At the r2SCAN shifted to the HSE06 gap level, BaB₂Se₄ (I4/m) shows a refractive index in the long-wavelength limit of 2.35, an ε∞ of 5.52, a refractive index at a wavelength of 589 nm of 2.47, a birefringence in the long-wavelength limit of 0.156, a birefringence (λ = 589 nm) of 0.183 and a νd of 15.
According to r²SCAN, Pt₆Mg₅Sc (Cmmm) has an average atomic basin volume of scandium from Bader analysis of 9.5 Å3, an average atomic basin volume of magnesium from Bader analysis of 5.2 Å3 and an average atomic basin volume of platinum from Bader analysis of 25.7 Å3.